Calculated properties

Task: estimate the r2SCAN result for Ni3CuAl2 in P4/mmm.
Answer: unit-cell parameter a 2.881 Å, c 8.255 Å, crystallographic density D_x 7.112 g cm⁻³, average nearest-neighbor distance ⟨d_NN⟩ 2.446 Å and mean bond length at the Cu site for 14-fold coordination 2.612 Å